DFT results

We ran rev-vdW-DF2 on the band of the O-H stretch of hydrogen-bonded OH bonded to Si (one mode per cell) at the reacting site after the step O-HfCl3* + O → O-HfOCl2* + Cl (earlier: HfCl4 binds at O-H and loses Cl as HCl) on alpha-cristobalite SiO2 (101) surface carrying 4.9 × 10¹⁴ single silanols/cm² (cell area 1.6 nm²) (remark: not checked against measurements; the product may have lower forms) and found that its IR intensity per cell with the field normal to the surface is 220 km/mol.
We ran PBEsol on the band of the symmetric N-H stretch of weakly hydrogen-bonded NH2 bonded to Si (one mode per cell) at the reacting site after the step N-H* + Si(nPr)(OMe)3 → N-Si(nPr)(OMe)2* + MeOH on β-Si3N4(0001) functionalized with NH2 at 6.0/nm² and NH at 6.0/nm² (cell area 1.5 nm²) (remark: not checked against measurements; the product may have lower forms; rough, from few k-points) and found that its I_IR per cell (in-plane, x + y) is 70 km/mol.
We ran rev-vdW-DF2 on the band of the Si-Si stretch of SiH2 bonded to two Si (mixed with the Si-Si stretch of SiH3 bonded to Si; one mode per cell) at the reacting site after the step Si2H6(g) → Si2H5* + H* (at the two atoms of one dimer (bare Si and bare Si)) on otherwise hydrogen-saturated 2×1 silicon (001) surface (cell area 2.4 nm²) (remark: not checked against measurements; the product may have lower forms) and found that its IR intensity per cell with the field normal to the surface is 0.2 km/mol.
We ran PBEsol on the band of the symmetric C-H stretch of CH3 bonded to Al (the higher in wavenumber of 2 such; one mode per cell) at the reacting site before the step AlMe2* → AlMe* + Me* (earlier: AlMe3 monomer dissociates at its bond to Me) on bare a-InGaZnO4 (amorphous InGaZnO4) surface (cell area 1.2 nm²) (remark: not checked against measurements; one small patch, and a learned potential made the glass) and found that its IR intensity per cell with the field normal to the surface is 4.4 km/mol.